Simulation summary

Ti5MoCu2 in I4/mmm, (100) facet, thickness t = 6.7 Å by DFT (r2SCAN) → mean distance to the nearest neighbour 2.618 Å, distance between the film's outermost nuclei 4.643 Å, shortest distance between two atoms 2.572 Å